formula	system	method	remark	(+2/+1) charge transition level above the VBM of amorphous InGaZn4O7 [eV]	(+1/0) charge transition level above the VBM of amorphous InGaZn4O7 [eV]	(0/-2) charge transition level above the VBM of amorphous InGaZn4O7 [eV]
Zn vacancy (V_Zn) near the interface of an a-HfO2 film on a-InGaZn4O7	2.2 Å deep in a-InGaZn4O7, measured from interface 1	HSE06	one site in one model; a metastable level; the defect moves or rebonds away from this site; includes a wider rearrangement of the stack; this method missed its lab check	1.36	1.32	1.30